{"formula": "KGaS2", "sg": "I4/mcm", "xc": "PBEsol", "formation energy per atom [eV atom⁻¹]": -1.04}
{"formula": "ordered Sr0.8Ba0.2S", "sg": "I4/mmm", "xc": "PET-OMAD-S (machine-learned potential)", "modulus of rigidity (Hill average) [GPa]": 29.90, "Young's modulus (Voigt–Reuss–Hill average) [GPa]": 74.60, "elastic stiffness constant C11 [GPa]": 86.80, "elastic stiffness constant C12 [GPa]": 43.54, "elastic stiffness constant C13 [GPa]": 17.46, "elastic stiffness constant C33 [GPa]": 112.8}
{"formula": "SrAcGaO4", "sg": "I4mm", "case": "on the lattice of SrAcAlO4", "xc": "r²SCAN", "frequency of the lowest Γ-point optical mode (negative values denote imaginary frequencies) [cm⁻¹]": 109.7, "mean electronic dielectric constant ε∞": 4.076, "direction-averaged n(0)": 2.019, "Δn (ne − no)": 0.015}
{"formula": "low cristobalite (SiO2)", "measured": "a = 4.969, c = 6.926 Å (α-cristobalite, 303 K), density 2.26 g/cm³ (cristobalite, X-ray density, phase in fly ash sintered at 1200 C, X-ray diffraction)", "xc": "r²SCAN", "cell parameter a [Å]": 4.984, "c [Å]": 6.926, "density ρ [g/cm3]": 2.319, "mean nearest-neighbour distance [Å]": 1.612}
{"formula": "K3Ag3Sb2", "sg": "R-3m", "xc": "PBEsol", "elastic stiffness constant C13 [GPa]": 13.27, "elastic stiffness constant C33 [GPa]": 41.18, "elastic stiffness constant C44 [GPa]": 11.96, "Poisson's ratio (Voigt–Reuss–Hill average)": 0.286, "vL (polycrystal) [km/s]": 2.792, "vt (polycrystal) [km/s]": 1.529}
{"formula": "Ni3PtSi8", "sg": "Pm-3m", "xc": "vdW-DF-cx", "formation energy per atom [eV atom⁻¹]": -0.35}
{"formula": "ordered Mg0.8Cd0.2Se", "sg": "R3m", "xc": "PBEsol+D4", "mh* (harmonic average over directions) [m_e]": 0.445}
{"formula": "La3ScS4", "sg": "Cmmm", "xc": "PBEsol", "remark": "without LO-TO splitting", "highest optical phonon frequency at Γ [cm⁻¹]": 305}
{"formula": "SrPb4Se4S", "sg": "Immm", "xc": "PBEsol", "vL (polycrystal) [km/s]": 3.498, "vt (polycrystal) [km/s]": 1.954, "θD from the mean sound velocity [K]": 212.8}
{"formula": "VTe2", "sg": "P-3m1", "xc": "BEEF-vdW", "remark": "doubtful: it relaxed to a cell whose proportions differ from the given one's by over 8%", "formation energy per atom [eV atom⁻¹]": -0.28}
{"formula": "CaPd5", "sg": "P6/mmm", "case": "on the lattice of SrPd5", "xc": "PBEsol", "average DOS within approximately ±0.2 eV of the Fermi level [states/eV per atom]": 0.904}
{"formula": "NbO", "sg": "R-3m", "xc": "TM", "average DOS within approximately ±0.2 eV of the Fermi level [states/eV per atom]": 0.462, "average band velocity magnitude at EF [10⁵ m/s]": 7.288}